First-principles data

Q: What does optB88-vdW//r²SCAN+rVV10 give for the reaction O-H* + Hf(NMe2)4 → O-Hf(NMe2)3* + HNMe2 (Hf(NMe2)4 = tetrakis(dimethylamido)hafnium) at a full inhibitor layer of acetic acid (bound by AcOH + OH* → C2H3O2* + H2O; 3.4 per nm²) on amorphous SiO$_{2}$ with 4.1 OH/nm² (A = 1.45 nm² per cell) (remark: not checked against measurements; from a constrained structure, not a true saddle; one patch of a glass that a learned potential made; the slab has a lower form)?
A: The transition-state energy relative to the separated reactants is -0.12 eV and the reaction barrier from the adsorbed state is 1.15 eV.